First-principles data

Formula & Space group & Functional & Result \\
\hline
rhombohedral HfMgN2 & R-3m, #166 & r²SCAN with the gap of HSE06, with independent particles & extinction coefficient κ of the film at a wavelength of 193 nm 0.81; Re(ñ) of the film at 193 nm 2.19 \\
Ta3WNi4B4 & Pm & r²SCAN, with independent particles & extinction coefficient κ of the film at a wavelength of 193 nm 2.17; Re(ñ) of the film at 193 nm 2.11; film thickness required to reach an optical density of 3 at 193 nm 48 nm \\